Computed values

Q: What does DFT (r2SCAN) give for the (001) surface of GaAlS3 (C2/m) (13.5 Å film)?
A: The mean distance to the closest neighbouring atom is 2.259 Å, the geometric slab thickness excluding atomic radii is 12.46 Å and the closest atom–atom distance is 2.217 Å.